Within r2SCAN meta-GGA, N on P's site next to interstitial H in zinc-blende GaP (F-43m) (charge -1, C2v symmetry, local vibrational mode: the 5th highest of 6) (remark: the cell may be too small) is found to have a share of the mode's kinetic energy (on the defect's N) of 0.89, a share of the mode's kinetic energy (on the defect's H) of 0.03 and an angle of the motion from a ⟨100⟩ direction (for the defect's N) of 0 degrees. Within r2SCAN meta-GGA, the O–vacancy complex (O$_\text{As}$–V$_\text{Al}$) in cubic AlAs (charge -2, C3v symmetry, local vibrational mode: the highest of 4, 2-fold degenerate) is found to have a share of the mode's kinetic energy (on the defect's O) of 0.74, a share of the mode's kinetic energy (on an Al 1.93 Å from the defect's O, the highest in share of 3 such) of 0.07, a share of the mode's kinetic energy (on an Al 1.93 Å from the defect's O, the 2nd highest in share of 3 such) of 0.07 and a share of the mode's kinetic energy (on an Al 1.93 Å from the defect's O, the 3rd highest in share of 3 such) of 0.07. Within r2SCAN meta-GGA, the Sc–O complex (Sc$_\text{Si}$–O$_\text{i}$) in 4H-SiC (#186) (4H polytype, charge 0, Cs symmetry, local vibrational mode: the highest of 2, mainly a stretch of C-O) is found to have a share of the mode's kinetic energy (on a C 1.36 Å from the defect's O) of 0.50, a share of the mode's kinetic energy (on the defect's O) of 0.47 and an angle of the motion from the c axis (for the defect's O) of 84 degrees. The As–B complex (As$_\text{Ga}$–B$_\text{Ga}$) in zincblende GaAs (charge 0, Cs symmetry, local vibrational mode: the 3rd highest of 3) was studied in r2SCAN meta-GGA, where its share of the mode's kinetic energy (on the defect's B) equals 0.93, its share of the mode's kinetic energy (on an As 2.18 Å from the defect's B, the higher in share of 2 such) equals 0.02, its share of the mode's kinetic energy (on an As 2.18 Å from the defect's B, the lower in share of 2 such) equals 0.02 and its angle of the motion from a ⟨110⟩ direction (for the defect's B) equals 0 degrees. Within r2SCAN meta-GGA, the Al–Al complex (Al$_\text{La}$–Al$_\text{La}$) in hexagonal La$_2$O$_3$ (charge 0, Ci but nearly C2h symmetry, local vibrational mode: the 4th highest of 7) is found to have a share of the mode's kinetic energy (on one of the defect's two Al) of 0.23, a share of the mode's kinetic energy (on the other of the defect's two Al) of 0.23, a share of the mode's kinetic energy (on an O 1.81 Å from the defect's Al, the higher in share of 2 such) of 0.15, a share of the mode's kinetic energy (on an O 1.81 Å from the defect's Al, the lower in share of 2 such) of 0.14, a share of the mode's kinetic energy (on an O 1.77 Å from the defect's Al, the highest in share of 4 such) of 0.06 and a share of the mode's kinetic energy (on an O 1.77 Å from the defect's Al, the 2nd highest in share of 4 such) of 0.06. Within r2SCAN meta-GGA, the Y–N complex (Y$_\text{Al}$–N$_\text{i}$) in wurtzite AlN (charge +3, C1 symmetry, local vibrational mode: the highest of 2, mainly a stretch of N-N) (remark: the structure may be metastable in r2SCAN) is found to have a share of the mode's kinetic energy (on the defect's N) of 0.53, a share of the mode's kinetic energy (on an N 1.25 Å from the defect's N) of 0.46 and an angle of the motion from the c axis (for the defect's N) of 80 degrees. Cd on In's site next to interstitial H in zinc-blende InP (F-43m) (charge 0, C3v symmetry, local vibrational mode: the 3rd highest of 3 found about its light atoms, mostly of atoms other than the defect's H, in a phonon gap) was studied in r2SCAN meta-GGA, where its share of the mode's kinetic energy (on a P 1.41 Å from the defect's H) equals 0.79 and its share of the mode's kinetic energy (on the defect's H) equals 0.02. Al on Zn's site next to Mg on Zn's site in wurtzite ZnO (P63mc) (charge +1, Cs symmetry, local vibrational mode: the 5th highest of 9, in a phonon gap) was studied in r2SCAN meta-GGA, where its share of the mode's kinetic energy (on the defect's Mg) equals 0.21, its share of the mode's kinetic energy (on an O 1.79 Å from the defect's Al, the highest in share of 4 such) equals 0.18, its share of the mode's kinetic energy (on the defect's Al) equals 0.13, its share of the mode's kinetic energy (on an O 1.79 Å from the defect's Al, the 2nd highest in share of 4 such) equals 0.08, its share of the mode's kinetic energy (on an O 1.79 Å from the defect's Al, the 3rd highest in share of 4 such) equals 0.07 and its share of the mode's kinetic energy (on an O 1.79 Å from the defect's Al, the 4th highest in share of 4 such) equals 0.07. Within r2SCAN meta-GGA, the B–In complex (B$_\text{Ga}$–In$_\text{Ga}$) in wurtzite GaN (charge +1, C1 symmetry, local vibrational mode: the 3rd highest of 9, mostly of atoms other than the defect's B) is found to have a share of the mode's kinetic energy (on an N 1.55 Å from the defect's B) of 0.35, a share of the mode's kinetic energy (on an N 1.52 Å from the defect's B) of 0.26, a share of the mode's kinetic energy (on an N 1.51 Å from the defect's B) of 0.25 and a share of the mode's kinetic energy (on the defect's B) of 0.07. Within r2SCAN meta-GGA, the N–N complex (N$_\text{O}$–N$_\text{O}$) in tetragonal rutile SnO$_2$ (charge +2, C1 symmetry, local vibrational mode: the only one, mainly a stretch of N-N) is found to have a share of the mode's kinetic energy (on one of the defect's two N) of 0.51, a share of the mode's kinetic energy (on the other of the defect's two N) of 0.49 and an angle of the motion from the c axis (for one of the defect's two N) of 53 degrees. The N–H complex (N$_\text{O}$–H$_\text{i}$) in alpha-SnO (#129) (charge 0, C1 but nearly Cs symmetry, local vibrational mode: the 2nd highest of 4, a bend or wag of H across its bond to N) was studied in r2SCAN meta-GGA, where its share of the mode's kinetic energy (on the defect's H) equals 0.96, its share of the mode's kinetic energy (on the defect's N) equals 0.03 and its angle of the motion from the c axis (for the defect's H) equals 62 degrees. Within r2SCAN meta-GGA, N on O's site next to Ti on In's site in bixbyite In2O3 (Ia-3) (charge +2, C1 symmetry, local vibrational mode: the highest of 2, mainly a stretch of O-N) is found to have a share of the mode's kinetic energy (on the defect's N) of 0.55, a share of the mode's kinetic energy (on an O 1.51 Å from the defect's N) of 0.38, a share of the mode's kinetic energy (on a Ti 1.92 Å from the defect's N) of 0.03 and an angle of the motion from a ⟨111⟩ direction (for the defect's N) of 13 degrees.